Computed values

TiAsCl in #156
functional: rev-vdW-DF2
remark: doubtful
mean electron effective mass: 0.97 m_e

ordered SrSe0.5S0.5 in #123
functional: DFT-LDA
mean electron effective mass: 0.37 m_e

thallium lead iodide (TlPbI3) in #63
functional: r2SCAN meta-GGA
mean electron effective mass: 0.37 m_e

barium lead hafnium oxide (BaPbHf2O6) in #123
functional: revPBE
mean electron effective mass: 0.68 m_e

ordered SnS1.5Se0.5 in #8, two-dimensional crystal, 2L
functional: DFT-LDA
remark: doubtful
mean electron effective mass: 0.36 m_e

In4Ga4S3Se5 in Pm
functional: DFT-LDA
mean electron effective mass: 0.10 m_e

rhombohedral BiI3, two-dimensional crystal, 2L
functional: DFT-LDA
mean electron effective mass: 0.39 m_e

CdAsSe3 in #148
functional: r2SCAN+D3(BJ)
mean electron effective mass: 0.20 m_e